First-principles data

## LaYNi2 [Pmc21]
DFT (r2SCAN) results
La 5d partial density of states at the Fermi level per eV per La atom: 0.73
La 4f partial density of states at the Fermi level per eV per La atom: 0.081
Y 4d partial density of states at the Fermi level per eV per Y atom: 0.73
Ni 3d partial density of states at the Fermi level per eV per Ni atom: 0.27